Calculated properties

- a-SiO₂ terminated by OH at an areal density of 4.1 nm⁻², band of the twist of CH2 bonded to two C (one mode per cell) at the reacting site after the step O-H* + O-Si(nPr)Cl2* → (O)2Si(nPr)Cl* + HCl (earlier: Si(nPr)Cl3 binds at O-H and loses Cl as HCl), 1.5 nm² supercell: DFT (PBEsol) (remark: not checked against measurements; one small patch, and a learned potential made the glass; the product may have lower forms) integrated IR absorption intensity per cell, polarised along the surface normal 0.1 km/mol
- Si(100)-(2×1), with one H on each dimer atom, band of the symmetric C-H stretch of CH3 bonded to N (one mode per cell) at the reacting site after the step Si-H* + Hf(NEtMe)4 → Si-NEtMe* + HfH(NEtMe)3, 1.2 nm² cell: rev-vdW-DF2 (remark: not checked against measurements; the product may have lower forms) integrated IR absorption intensity per cell, polarised along the surface normal 16 km/mol
- clean Ru(0001) surface, band of the symmetric C-H stretch of CH2 bonded to C and Zn (one mode per cell) at the reacting site before the step ZnEt* → Zn* + Et* (earlier: ZnEt2 dissociates at its bond to Et), 1.0 nm² supercell: DFT (PBEsol) (remark: not checked against measurements) integrated IR absorption intensity per cell, polarised along the surface normal 3.1 km/mol
- a-InGaZnO₄ terminated by OH at an areal density of 6.9 nm⁻², band of the bend of OH bonded to Ga (the lower in wavenumber of 2 such; one mode per cell) at the reacting site before the step O-ZrCl3* + H2O → O-ZrCl2(OH)* + HCl (earlier: ZrCl4 binds at O-H and loses Cl as HCl), 1.2 nm² supercell: rev-vdW-DF2 (remark: not checked against measurements; one small patch, and a learned potential made the glass; other bonds also changed, which the equation doesn't show) integrated IR absorption intensity per cell, polarised along the surface normal 9.1 km/mol
- β-Si₃N₄(0001) (NH₂: 6.0 nm⁻², NH: 6.0 nm⁻²), band of the symmetric C-H stretch of CH3 bonded to C (one mode per cell) at the reacting site after the step N-H* + Ru(EtCp)(dmpd) → N-Ru(EtCp)* + Hdmpd (dmpd = 2,4-dimethylpentadienyl), 1.5 nm² supercell: DFT (PBEsol) (remark: not checked against measurements; the product may have lower forms) integrated IR absorption intensity per cell, polarised along the surface normal 0.2 km/mol